Computed values

According to r²SCAN+rVV10, the removal of one surface atom as RuBr3(g) on initially clean Ru(0001) after adsorption of 11.9 Br atoms per nm² (simulation cell with a 0.76 nm² cross-section parallel to the surface) (remark: not checked against measurements; a rebuilt layer, which a real surface needn't reach; an upper bound) has a removal energy of the most easily removed site found, with surface species providing any ligands of 2.26 eV.

According to rev-vdW-DF2//r²SCAN+rVV10, the removal of one surface atom as RuBr4(g) on RuAl(110) surface carrying 8.0 adsorbed bromine atoms per nm², with no adsorbates beforehand (simulation cell with a 1.00 nm² cross-section parallel to the surface) (remark: not checked against measurements; an upper bound; r2SCAN+rVV10's magnetism here may be an artefact) has a removal energy of the most easily removed site found, with surface species providing any ligands of 7.12 eV.

At the RPBE//r²SCAN+rVV10 level, the removal of one surface atom as InF3(g) on hydroxylated (111) surface of bixbyite In2O3 with 3.4 bridging OH groups per nm², following adsorption of 2.3 HF per nm² (simulation cell with a 1.78 nm² cross-section parallel to the surface) (remark: not checked against measurements; a rebuilt layer, which a real surface needn't reach; an upper bound) shows a removal energy of the most easily removed site found, with surface species providing any ligands of 4.28 eV.

According to r²SCAN+rVV10, the removal of one surface atom as TaF5(g) on rearranged OH-terminated amorphous Ta2O5 after adsorption of 4.7 HF/nm² (simulation cell with a 1.27 nm² cross-section parallel to the surface) (remark: not checked against measurements; a rebuilt layer, which a real surface needn't reach; an upper bound; one patch of a glass that a learned potential made) has a removal energy of the most easily removed site found, with surface species providing any ligands of 4.81 eV.

According to rev-vdW-DF2//r²SCAN+rVV10, the removal of one surface atom as SnCl4(g) on rutile SnO2 with 2.3 substitutions per nm² (2 Cl for one O) on its originally clean (110) facet (simulation cell with a 1.29 nm² cross-section parallel to the surface) (remark: not checked against measurements; an upper bound; sensitive to the slab's thickness) has a removal energy of the most easily removed site found, with surface species providing any ligands of 7.55 eV.

According to r²SCAN+rVV10, the removal of one surface atom as NF3(g) on initially bare TiN(100), after adsorbing 8.4 F per nm² (0.71 nm² cell) (remark: not checked against measurements; an upper bound) has a removal energy of the most easily removed site found, with surface species providing any ligands of 13.77 eV.

At the rev-vdW-DF2//r²SCAN+rVV10 level, the removal of one surface atom as GeI(g) on Si0.5Ge0.5(100)-(2×1) with one H per dimer atom, after I substitution of 4.9 H per nm² (simulation cell with a 1.23 nm² cross-section parallel to the surface) (remark: not checked against measurements; an upper bound; one random arrangement of the alloy) shows a removal energy of the most easily removed site found, with surface species providing any ligands of 4.22 eV.

According to r²SCAN+rVV10, the removal of one surface atom as SiF2(g) on mixed H/F-terminated Si(110), made from the one-H-per-top-Si-atom surface by replacing 2.4 H per nm² with F (simulation cell with a 1.25 nm² cross-section parallel to the surface) (remark: not checked against measurements; an upper bound) has a removal energy of the most easily removed site found, with surface species providing any ligands of 4.74 eV.

At the r²SCAN+rVV10 level, the removal of one surface atom as H2O(g) on La2O3 (0001) facet (hexagonal phase, hydroxylated with OH, rearranged) after an areal HCl uptake of 3.3 nm⁻² (simulation cell with a 1.20 nm² cross-section parallel to the surface) (remark: not checked against measurements; a rebuilt layer, which a real surface needn't reach; an upper bound) shows a removal energy of the most easily removed site found, with surface species providing any ligands of 1.52 eV.

According to r²SCAN+rVV10, the removal of one surface atom as H2O(g) on reorganized form of the bare monoclinic HfO2 (001) facet after HCl adsorption to a coverage of 8.5 nm⁻² (simulation cell with a 1.05 nm² cross-section parallel to the surface) (remark: not checked against measurements; a rebuilt layer, which a real surface needn't reach; an upper bound) has a removal energy of the most easily removed site found, with surface species providing any ligands of 2.44 eV.

At the r²SCAN+rVV10 level, the removal of one surface atom as AuBr(g) on initially clean Au(100) after adsorption of 3.0 Br atoms per nm² (simulation cell with a 1.34 nm² cross-section parallel to the surface) (remark: not checked against measurements; an upper bound) shows a removal energy of the most easily removed site found, with surface species providing any ligands of 3.96 eV.

According to HSE06//r²SCAN+rVV10, the removal of one surface atom as H2O(g) on hydroxylated α-Al2O3(0001), with 15.3 bridging OH per nm², after adsorbing 5.8 HCl per nm² (1.37 nm² cell) (remark: not checked against measurements; an upper bound) has a removal energy of the most easily removed site found, with surface species providing any ligands of 1.09 eV.

At the rev-vdW-DF2//r²SCAN+rVV10 level, the removal of one surface atom as Cu(g) on initially clean Cu(111) after adsorption of 4.6 H atoms per nm² (simulation cell with a 0.66 nm² cross-section parallel to the surface) (remark: not checked against measurements; an upper bound) shows a removal energy of the most easily removed site found, with surface species providing any ligands of 4.29 eV.

At the r²SCAN+rVV10 level, the removal of one surface atom as InH(g) on InP(110) surface carrying 16.3 adsorbed hydrogen atoms per nm², with no adsorbates beforehand (simulation cell with a 1.47 nm² cross-section parallel to the surface) (remark: not checked against measurements; a rebuilt layer, which a real surface needn't reach; an upper bound) shows a removal energy of the most easily removed site found, with surface species providing any ligands of 2.76 eV.

According to rev-vdW-DF2//r²SCAN+rVV10, the removal of one surface atom as Rh(g) on initially clean Rh(111) after adsorption of 8.0 H atoms per nm² (simulation cell with a 0.75 nm² cross-section parallel to the surface) (remark: not checked against measurements; an upper bound; its electronic state is in doubt; r2SCAN+rVV10's magnetism here may be an artefact) has a removal energy of the most easily removed site found, with surface species providing any ligands of 7.30 eV.

According to r²SCAN+rVV10, the removal of one surface atom as AlH3(g) on initially clean Al(110) after adsorption of 8.9 H atoms per nm² (simulation cell with a 0.90 nm² cross-section parallel to the surface) (remark: not checked against measurements; a rebuilt layer, which a real surface needn't reach; an upper bound) has a removal energy of the most easily removed site found, with surface species providing any ligands of 1.67 eV.